Simulation summary

At the r2SCAN level, the point defect K_Ga in CuAu-I GaAlAs2 (an ordered alloy) (remark: the spin is unsure) shows an unpaired-spin count for q = +1 of 1, an unpaired-spin count for q = -1 of 1, an unpaired-spin count for q = -2 of 0.0, a local magnetic moment on the K atom in charge state +1, within its PAW sphere of 0.03 Bohr magnetons and a local magnetic moment on the K atom in charge state -1, within its PAW sphere of 0.02 Bohr magnetons.
At the r2SCAN level, the point defect Ir_Ce in ceria (CeO2) (remark: the spin is unsure) shows an unpaired-spin count for q = -3 of 0.0.
At the r²SCAN+rVV10 level, the point defect Cu_Ge in Ge4SeS3 (P-1) (an ordered alloy, on the 2i site with 2 S + 1 Se neighbours at a mean 2.48 Å) shows an unpaired-spin count for q = 0 of 1, an unpaired-spin count for q = -1 of 0.0, an unpaired-spin count for q = -3 of 0.0 and a local magnetic moment on the Cu atom in charge state 0, within its PAW sphere of 0.19 Bohr magnetons.
At the r²SCAN+rVV10 level, I on As's site in Al4Sb3As (P-43m) (an ordered alloy) shows an unpaired-spin count for q = +2 of 0.0, an unpaired-spin count for q = +1 of 1, an unpaired-spin count for q = 0 of 0.0 and a local magnetic moment on the I atom in charge state +1, within its PAW sphere of 0.00 Bohr magnetons.
At the r2SCAN level, the point defect Ar_i in B20 ruthenium monosilicide (remark: the spin is unsure; a lower state may be missing) shows an unpaired-spin count for q = +2 of 0.0, an unpaired-spin count for q = +1 of 1 and a local magnetic moment on the Ar atom in charge state +1, within its PAW sphere of 0.00 Bohr magnetons.
According to r2SCAN, the point defect Pd_Sr in cubic strontium titanate (remark: the spin is unsure) has an unpaired-spin count for q = +2 of 0.0, an unpaired-spin count for q = +1 of 1, an unpaired-spin count for q = 0 of 0.0, an unpaired-spin count for q = -1 of 1, an unpaired-spin count for q = -2 of 0.0 and a local magnetic moment on the Pd atom in charge state +1, within its PAW sphere of 0.57 Bohr magnetons.
At the r2SCAN level, the point defect Pt_i in InAl3As4 (P-43m) (an ordered alloy) (remark: the spin is unsure; a lower state may be missing) shows an unpaired-spin count for q = +2 of 0.0, an unpaired-spin count for q = +1 of 1, an unpaired-spin count for q = 0 of 0.0, an unpaired-spin count for q = -1 of 1, a local magnetic moment on the Pt atom in charge state +1, within its PAW sphere of 0.20 Bohr magnetons and a local magnetic moment on the Pt atom in charge state -1, within its PAW sphere of 0.14 Bohr magnetons.
At the r2SCAN level, the point defect Sn_As in luzonite-type Ga3AlAs4 (an ordered alloy) (remark: the spin is unsure) shows an unpaired-spin count for q = +1 of 2, an unpaired-spin count for q = 0 of 1, an unpaired-spin count for q = -1 of 0.0, a local magnetic moment on the Sn atom in charge state +1, within its PAW sphere of 0.40 Bohr magnetons and a local magnetic moment on the Sn atom in charge state 0, within its PAW sphere of 0.21 Bohr magnetons.
According to r2SCAN, the point defect Zn_In in InAl3P4 (P-43m) (an ordered alloy) has an unpaired-spin count for q = 0 of 1, an unpaired-spin count for q = -1 of 0.0 and a local magnetic moment on the Zn atom in charge state 0, within its PAW sphere of 0.04 Bohr magnetons.